Simulation summary

* clean β-Si3N4(0001) surface, surface Si atom (bonded to 3 N, and to S of the adsorbate; 0.3 Å below the adsorbate-free surface's top heavy atom) beside intact adsorbed H2S, θ = 0.67 nm⁻²: HSE06 ΔSCF on r2SCAN+rVV10 geometries (remark: its lab check passed, but had no case like this; the surface is metastable, as it has a lower form; at best metastable, as a reacted form is lower) Si 2p3/2 core-level binding energy (CLBE, from the surface's pre-adsorption vacuum level, aligned to one measured peak) 107.07 eV, Si 2p3/2 BE shift from the substrate signal 0.26 eV